Simulation summary

According to r²SCAN, InGa5P3Sb3 (space group P3m1) (at 2 GPa) (remark: without LO-TO splitting) has a top optical phonon of 368 cm⁻¹.
At the PET-OMat-S (machine-learned potential) level, AgZnInS3 (space group Cm) (remark: without LO-TO splitting) shows a top optical phonon of 328 cm⁻¹.
According to GGA-PBEsol, titanium molybdenum silicide (Ti5MoSi2) (space group P-4m2) (remark: without LO-TO splitting) has a top optical phonon of 327 cm⁻¹.
According to PBEsol+DMFT, intermetallic V4RhAu3 (space group I4/mmm) (on the lattice of Ta4RhAu3) has a largest lasting moment of a d shell in the paramagnet of 1.397 μB, a largest instantaneous moment of a d shell of 2.398 μB and a mass enhancement of the quasiparticles of 2.506.
At the r²SCAN level, Mg3TiIr4 (space group P4/mmm) shows a volume of 14.6 Å³ per atom.
According to GGA-PBEsol, L12 TaRh3 (space group Pm-3m) (+2.4% uniaxial strain along [001]) has a density of states within about 0.2 eV of the Fermi level of 0.539 states/eV per atom, a mean Fermi velocity of 5.219 10⁵ m/s, an energy relative to the unstrained cell of 8.587 meV/atom and a uniaxial stress, positive in tension of 7.998 GPa.
At the PET-OMat-S (machine-learned potential) level, GaAlSTe2 (space group Cc) shows a volume of 30.2 Å³ per atom.
According to GGA-PBEsol, InBiO2 (space group P63/mmc) (-3.6% biaxial strain in the (11-20) plane) has a lowest optical phonon at the zone centre (negative if imaginary) of 24.08 cm⁻¹.